Simulation summary

Compound	Space group	Theory	Heat of formation [eV per atom]
PdSr8N4	#166	r2SCAN+rVV10	-0.69